First-principles data

| Compound | Symmetry | System | Method | Remark | Result |
|---|---|---|---|---|---|
| amorphous phase of In-Ga-Zn-O with 1:3:2 cation stoichiometry | - | O atom (of a hydroxyl; neighbours Ga at 1.85 Å (which has 4 O), Zn at 2.12 Å (5 O); H at 0.968 Å; 0.97 Å from the defect) at interstitial H (charge +1; as a hydroxyl; nearest metals Ga at 2.4 Å, Zn at 2.5 Å, Zn at 2.8 Å, Zn at 2.9 Å and Zn at 2.9 Å) | r²SCAN with a full core hole | such values missed their lab check; a learned potential made the glass | shift of the onset of the O K-edge absorption (relative to the same atom without the defect) 1.86 eV; shift of the centroid of the O K-edge absorption (relative to the same atom without the defect) 0.74 eV |
| sublimation 1/2 Ga2(C6H12NO)2(Me)4(s) → GaC8H18NO(g) (C6H12NO has SMILES CC([O-])=NC(C)(C)C) | - | molecular crystal, space group P-1, hypothetical packing copied from the Al analogue | r²SCAN+rVV10//rev-vdW-DF2 | the same calculation in rev-vdW-DF2 missed its lab check on differences between like compounds; a free molecule has an imaginary mode | static sublimation energy (no vibrations) 87.5 kJ/mol; sublimation enthalpy at 298 K 82.2 kJ/mol |
| zinc-blende SiGe | F-43m | Hg on Si's site, an ordered alloy, net spin 3 μB at charge +1 and 2 μB at charge 0 | hybrid DFT (HSE06) | the spin is unsure | mass-weighted displacement ΔQ between the charge states (+1/0) 1.68 amu^½ Å; largest displacement of an atom between the charge states (+1/0) 0.07 Å |
| 4H-SiC(000-1) with bilayer steps and an adsorbed H layer | - | reaction NH3(g) + H* → NH2* + H2(g) (exchange with a surface group; the two bonds swap partners) at a surface Si atom at a step's edge, surface cell area 2.62 nm² | rev-vdW-DF2//r²SCAN+rVV10 | not checked against measurements | activation barrier (from the adsorbed state) 2.50 eV; transition-state energy (relative to the separated reactants) 2.29 eV; reverse barrier (from the adsorbed products) 2.69 eV; overall barrier (largest rise from any state to a later one, desorption included) 2.50 eV |
| gaseous CH2Cl | - | name: chloromethyl radical | ωB97M-V//ωB97X-D3(BJ) | - | adiabatic ionization energy 8.67 eV; adiabatic electron affinity 0.66 eV |
| amorphous Al2O3 bearing 7.2 OH groups per square nanometer | - | O atom (bonded to C and Hf; accepting an H bond from O; one of 2 alike) of intact adsorbed Hf(OMe)4, adsorbate coverage of 0.90 per nm² | HSE06 ΔSCF on r²SCAN+rVV10 geometries | its lab check passed, but had no case like this; one small patch, and a learned potential made the glass; the surface is metastable, as it has a lower form; partly dissociated, with a bond stretched by over 18%; a bond of the surface opens | core-level O 1s binding energy (from the vacuum level of the adsorbate-free surface, calibrated to one measured line) 535.76 eV; core-level O 1s binding-energy shift (relative to the substrate's own line) -0.23 eV |
| perovskite BaTiO3 with 1 Sn for Ti in 8 formula units | - | stress-free, space group R3m, pseudocubic axes a ≤ b ≤ c | DFT (LDA) | not checked against measurements | lattice constant a 3.967 Å; lattice constant b 3.967 Å; lattice constant c 3.967 Å; volume per formula unit 62.41 Å³; mean bond angle at the anions that join octahedra 174.7 degrees; largest deviation of a cell angle from 90° 0.1 degrees |
| single N-for-O substitution in an amorphous oxide with cation composition In:Ga:Zn = 2:3:1 | - | O site originally coordinated by two Ga at 1.86 and 2.06 Å and two In at 2.20 and 2.23 Å | DFT (r2SCAN) | a learned potential made the glass; not checked against measurements, and a related check on crystals missed; a single hole may be bound too weakly; one site in one model | transition level below conduction band (+1/0) 0.79 eV; transition level below conduction band (0/-1) 1.16 eV; transition level above valence band (+1/0) 0.91 eV; transition level above valence band (0/-1) 0.54 eV |
| aqueous conversion of [Hf(SO4)(OH)2(H2O)3] (distorted octahedral, singlet, ligand bound by 1 sulfuryl O) to [Hf(SO4)(OH)2(H2O)4] (dodecahedral, singlet, ligand bound by 2 sulfuryl O) | - | balanced by liquid water; ligand, in any protonation state: sulfate | r²SCAN-D4/SMD//B3LYP-D4 with no outer waters | not checked against measurements | standard Gibbs energy change at 25 °C 14.0 kJ/mol |
| *Co(PF3)3 → *Co(PF3)2 + *PF3 on the Si-terminated (111) facet of CoSi2 | - | - | r²SCAN+rVV10//rev-vdW-DF2 | the same calculation in rev-vdW-DF2 missed its lab check; no saddle, as the path falls straight to the products; the top lies below the separated reactants or products | energy of the proposed path's top above the adsorbed reactant -0.14 eV |
| clean (100) surface of TiN | - | tetrakis(dimethylamido)hafnium adsorbed on a full inhibitor layer of aniline (bound by aniline → C6H6N* + ½ H2; 4.5 per nm²), supercell area 1.78 nm², p_gas = 10 Pa | transition-state theory on optB88-vdW//r²SCAN+rVV10 | not checked against measurements; its electronic state is in doubt; with estimated vibrations | log10 of the equilibrium fractional coverage by the intact molecule, ignoring reactions (250 °C) -7.8 |
| tetragonal NbAs | I4_1md | freestanding 1.77-nm-thick (001)-oriented thin film, thickness: 12 atomic layers, termination: asymmetric (Nb on top), adsorbate: F (ordered, top side only), coverage: 8.3 atoms/nm² | PBEsol + non-self-consistent spin-orbit coupling on rescaled r²SCAN geometries | - | density of states at the Fermi level (per atom of the conductor) 0.369 states/(eV atom) |
| 4-layer hexagonal (4H) form of CaZrO3 | - | P31c phase, no external stress | HSE06 on r²SCAN+rVV10 geometries | not checked against measurements; the 4H hexagonal cell's phonons weren't tested | theoretical band gap 5.61 eV |
| amorphous In-Ga-O with In:Ga = 1:1 | - | In atom (bonded to 5 O; 3.66 Å from the defect) at interstitial H (charge -1; as a hydroxyl; nearest metals Ga at 2.4 Å, Ga at 2.5 Å, In at 2.7 Å, In at 2.7 Å and Ga at 2.7 Å) | HSE06 on r²SCAN geometries | such values missed their lab check, which had only other elements; a learned potential made the glass; metals trap two of the electrons, and in HSE06 such forms are almost never as stable as charge +1; includes a lasting rearrangement of the glass | quadrupole coupling C_Q of ¹¹⁵In -80 MHz |
| dissociation of adsorbed Al(CH3)I2 into adsorbed Al(CH3)I and I on Cu(111) | - | - | optB88-vdW//rev-vdW-DF2 | this method puts whole depositions too far uphill; a bond is so stretched that an adsorbate may be little more than its pieces | reaction energy (each species adsorbed separately) 0.03 eV |
| Mo(CO)2 + Cl channel of gas-phase MoCl(CO)2 dissociation | - | - | B2GP-PLYP-D3(BJ)//ωB97X-D3(BJ) | not checked against measurements; a ground state's spin is unsure | bond dissociation energy at 0 K 4.17 eV |
| unsupported 5-cation-layer (111) slab cleaved from ferroelectric o-Hf0.5Zr0.5O2 (Pca21) | - | polar axis c, Hf and Zr in alternate planes, with 1 × (O²⁻ added on the positive face and O²⁻ taken off on the negative face) per 45 Å² cell | LDA on r²SCAN+rVV10 geometries | not checked against measurements; it may have no barrier to the lower form; only metastable | vacuum level at the polarization's positive face minus that at its negative face 2.67 eV |
| TS for inward diffusion of C at Rh(100) | - | 1.7 × 10¹⁴ C atoms/cm², between the preferred adsorption site and the preferred site up to 2.15 Å below the surface | rev-vdW-DF2 | - | vibrational frequency of C in the fixed host (lower of two modes across the path) 448 cm⁻¹; vibrational frequency of C in the fixed host (higher of two modes across the path) 826 cm⁻¹ |
| alpha-quartz SiO2 | - | As substitutional on Si adjacent to interstitial O (As_Si–O_i), lowest formation energy configuration for each q | DD-r²SCAN | the supercell may bias an open shell's anisotropy; not checked against measurements | lowest principal value of the elastic dipole (positive if it expands the crystal) (charge 0) 2.4 eV; middle principal value of the elastic dipole (positive if it expands the crystal) (charge 0) 3.3 eV; highest principal value of the elastic dipole (positive if it expands the crystal) (charge 0) 4.3 eV |
| zinc blende CdS | - | Cu substitutional on Cd (Cu_Cd) | DD-RSH-CAM | - | distance from the Cu atom to its nearest neighbour, S (charge 0) 2.37 Å; displacement of the Cu atom from the lattice site (charge 0) 0.05 Å; distance from the Cu atom to its nearest neighbour, S (charge -1) 2.38 Å; displacement of the Cu atom from the lattice site (charge -1) 0.01 Å |
| p(2×2)-reconstructed clean Ge(100) with buckled dimers | - | one impact of a neutral 25 eV Ar atom, incident along the normal, on a line that passes 0.78 Å from Ge 3.0 Å below the top and 1.28 Å from Ge 4.4 Å below the top, slab at 0 K, at the moment of the greatest force on the projectile | r²SCAN molecular dynamics | one trajectory, not a mean | force on the projectile 30.0 eV/Å; distance from the projectile to the nearest Ge atom 1.67 Å; depth of the projectile (below the host's highest atom, negative above it) 1.70 Å; kinetic energy of the projectile 8.89 eV |
| gas-phase reaction [GaH2(NH2)]2 → 2 GaH2(NH2) | - | - | a collision-limit estimate on CCSD(T)//PBE0-D3(BJ) | not checked against measurements | log10 of an upper bound on the high-pressure rate constant in s⁻¹ (200 °C) -1.9; log10 of an upper bound on the high-pressure rate constant in s⁻¹ (300 °C) 1.8; log10 of an upper bound on the high-pressure rate constant in s⁻¹ (400 °C) 4.4 |
| wurtzite GaN | - | Si substitutional on Ga adjacent to a N-site vacancy (Si_Ga–V_N), M_tot = 0 μ_B at q = +2, M_tot = 1 μ_B at q = +1 | HISS + one-dimensional multiphonon theory with HSE06 coupling | the pair isn't bound at some charges; such values missed their lab check badly, and real capture can be far faster | direct multiphonon capture cross-section at 300 K (electron capture at charge +2) 2.5e-15 cm² |
| zinc blende ZnSe | - | Ti in an interstitial position (Ti_i), optimal growth conditions for doping, Ti at -0.95 eV on a chemical-potential scale where the pure element is 0 | r²SCAN with HSE06 band edges | a lower state may be missing; an unsure finite-size correction; not checked against measurements | formation energy with Fermi level at valence band top (charge +4) -0.81 eV; formation energy with Fermi level at valence band top (charge +3) -0.64 eV |
| cubic Si | Fd-3m | primary knock-on silicon atom, primary knock-on atom with 4 bonds to Si, given 14.3 eV of kinetic energy along [0.77 -1 0.16], 43° from head-on with a bonded neighbor, aimed 0.7 Å wide of the Si atom 3.8 Å ahead, one 144-atom simulation at 0 K | r²SCAN molecular dynamics | - | kinetic energy of the struck atom (at 3.42 fs) 13.58 eV; kinetic energy of the struck atom (at 5.77 fs) 12.39 eV; kinetic energy of the struck atom (at 8.25 fs) 10.87 eV; kinetic energy of the struck atom (at 10.9 fs) 9.44 eV; kinetic energy of the struck atom (at 16.7 fs) 8.05 eV; kinetic energy of the struck atom (at 24.54 fs) 6.40 eV |
| Si-Cl bond cleavage in Si(SiH3)3-Cl (cluster model of halogen-etched Si) by aqueous HF2⁻ | - | adduct-free direct pathway, 1 M etchant, 3 added explicit waters | ωB97M-V/SMD//B3LYP-D4 | this method missed its lab check; no saddle was found, so a constrained structure stands in for it | electronic energy of the transition state relative to the separated reactants (Si-F forms and Si-Cl breaks) 9.0 kJ/mol |
| pristine W(110) | - | reaction Mo(NMe2)4 → Mo(NMe2)3* + NMe2* (Mo(NMe2)4 = tetrakis(dimethylamido)molybdenum) at a full inhibitor layer of bis(dimethylamino)dimethylsilane (bound by SiMe2(NMe2)2 → SiC4H12N* + C2H6N*; 1.3 per nm²), supercell area 1.48 nm², p_gas = 10 Pa | transition-state theory on r²SCAN+rVV10 | not checked against measurements; a product has no bond to the surface, and might desorb; the inhibitors move aside, over an unknown barrier; the product can fall back, so it assumes a further step that takes 1 s; with estimated vibrations | log10 of the net rate per site in s⁻¹, ignoring competing reactions (150 °C) -26.7; log10 of the net rate per site in s⁻¹, ignoring competing reactions (250 °C) -24.3; log10 of the net rate per site in s⁻¹, ignoring competing reactions (350 °C) -23.2 |
| Ruddlesden-Popper Sr2TiO4 with 1 Zr for Ti in 4 formula units | - | stress-free, space group P4/m, the ideal Ruddlesden-Popper cell's axes a ≤ b | r²SCAN+rVV10 | this method missed its lab check | soft-mode frequency along a 112 cm-1; soft-mode frequency along b 112 cm-1; soft-mode frequency along c 219 cm-1; soft-mode share of the ionic permittivity along a 0.64; soft-mode share of the ionic permittivity along b 0.64; soft-mode share of the ionic permittivity along c 0.25 |
| amorphous phase of In-Ga-Zn-O with 5:1:3 cation stoichiometry | - | In atom (bonded to 6 O; to 5 O without the defect; 3.31 Å from the defect) at interstitial H (charge -1; as H on metal; nearest metals In at 1.8 Å, In at 2.1 Å, Zn at 2.3 Å, In at 3.2 Å and In at 3.3 Å) | LAK on r²SCAN geometries | such values missed their lab check, which had only other elements; a learned potential made the glass; usually not the lowest form at this charge; includes a lasting rearrangement of the glass | quadrupole coupling C_Q of ¹¹⁵In 181 MHz |
| gas-phase dissociative ionization e⁻ + BH3(OMe2) → BH2(OMe2)⁺ + H + 2 e⁻ | - | - | PBE0-D3(BJ)//ωB97X-D3(BJ) | not checked against measurements | thermochemical threshold energy at 0 K 9.28 eV |
| GaAs (F-43m) with a substitutional beryllium concentration of 1.4×10²¹ cm⁻³ (6.25% of the gallium sublattice) | - | regularly spaced neutral dopants, constrained to the pristine r2SCAN cell, no SO coupling | HSE06 on r²SCAN geometries | this method missed its lab check | theoretical change in the band gap (undoped host with as many holes in jellium) -0.024 eV; rise of the absorption edge (undoped host with as many holes in jellium) 0.633 eV; optical effective mass (undoped host with as many holes in jellium) 0.429 m_e; unscreened plasma energy (undoped host with as many holes in jellium) 2.10 eV |
| bcc Ta | - | Zn at a substitutional site (Zn_Ta) | RPBE | the same calculation in PBEsol missed its lab check | relaxation volume -2.9 Å³; slope of the formation energy with tensile biaxial strain in the (110) plane 33 meV/%; slope of the formation energy with tensile strain under uniaxial stress along [100] 8 meV/% |